DFT results

Crystal	Space group	Functional	Computed minimum direct energy gap [eV]
orthorhombic ordered PbTi$_{0.5}$Hf$_{0.5}$O$_3$	Amm2	optB86b-vdW	2.272